DFT results

According to r2SCAN meta-GGA, the C_{Si}–Ge_{Si} center in α-quartz SiO2 [#154] (charge 0, C1 symmetry, local vibrational mode: the 3rd highest of 5, in a phonon gap) (remark: its lab check passed, but had no case like this) has an isotope shift of the harmonic wavenumber (¹³C in place of ¹²C at the defect's C) of -20.5 cm-1.
According to r2SCAN meta-GGA, the Sc_{Zr}–H_{i} center in monoclinic ZrO2 (charge 0, C1 symmetry, local vibrational mode: the 3rd highest of 3, a bend or wag of H across its bond to O) (remark: may lie within the host's longitudinal optical band) has an isotope shift of the harmonic wavenumber (¹⁸O in place of ¹⁶O at an O 0.98 Å from the defect's H) of -2.4 cm-1.
At the r2SCAN meta-GGA level, the C_{O}–Ta_{Hf} center in m-HfO2 (charge +3, at a 3-fold site of O, C1 symmetry, local vibrational mode: the only one, mainly a stretch of Ta-C) (remark: its lab check passed, but had no case like this; the structure may be metastable in r2SCAN) shows an isotope shift of the harmonic wavenumber (¹³C in place of ¹²C at the defect's C) of -31.1 cm-1.
At the r2SCAN meta-GGA level, Te on Si's site next to interstitial C in diamond cubic Si [Fd-3m] (charge +2, C1 symmetry, local vibrational mode: the 4th highest of 5, mostly of atoms other than the defect's C) shows an isotope shift of the harmonic wavenumber (¹³C in place of ¹²C at the defect's C) of -0.8 cm-1.
According to r2SCAN meta-GGA, the C_{Si}–V_{Si} center in 4H-SiC (4H polytype, charge -1, Cs symmetry, local vibrational mode: the 3rd highest of 3, mostly of atoms other than the defect's C, in a phonon gap) (remark: its lab check passed, but had no case like this; the ground state's spin is unsure) has an isotope shift of the harmonic wavenumber (¹³C in place of ¹²C at the defect's C) of -0.5 cm-1.
According to r2SCAN meta-GGA, C on O's site next to N on O's site in bixbyite In2O3 [Ia-3] (charge +3, C1 symmetry, local vibrational mode: the 3rd highest of 7) (remark: its lab check passed, but had no case like this) has an isotope shift of the harmonic wavenumber (¹⁵N in place of ¹⁴N at the defect's N) of -8.0 cm-1 and an isotope shift of the harmonic wavenumber (¹³C in place of ¹²C at the defect's C) of -4.5 cm-1.
At the r2SCAN meta-GGA level, the Ga_{Al}–O_{i} center in alpha-Al2O3 (charge 0, C1 symmetry, local vibrational mode: the only one, mainly a stretch of O-O) (remark: its lab check passed, but had no case like this) shows an isotope shift of the harmonic wavenumber (¹⁸O in place of ¹⁶O at the defect's O) of -28.6 cm-1 and an isotope shift of the harmonic wavenumber (¹⁸O in place of ¹⁶O at an O 1.46 Å from the defect's O) of -27.2 cm-1.
According to r2SCAN meta-GGA, the Ge_{Ga}–N_{i} center in wurtzite GaN [#186] (charge 0, Cs symmetry, local vibrational mode: the 3rd highest of 5) has an isotope shift of the harmonic wavenumber (¹⁵N in place of ¹⁴N at the defect's N) of -25.1 cm-1.
At the r2SCAN meta-GGA level, the point defect C_{N} in beta-Si3N4 (charge -1, Cs symmetry, local vibrational mode: the only one) (remark: may lie within the host's longitudinal optical band) shows an isotope shift of the harmonic wavenumber (¹³C in place of ¹²C at the defect's C) of -32.8 cm-1 and an isotope shift of the harmonic wavenumber (³⁰Si in place of ²⁸Si at a Si 1.73 Å from the defect's C) of -3.3 cm-1.